DFT results

Formula	Case	Method	Remark	Charge state stable for all Fermi levels in the Si band gap [e]
oxygen vacancy near the SiO2/Si(110) interface	4.7 Å from interface 2 in a-SiO2, coordinated by 2 Si	DFT-HSE06	one site in one model; shallow levels aren't counted	0.00
Si(001)/Si4O5N2 interface	Si dangling bond (backed by three Si, a centre of the Pb family) near the interface, depth in Si = 0.9 Å, relative to interface 1	HISS	one site in one model; shallow levels aren't counted	0.00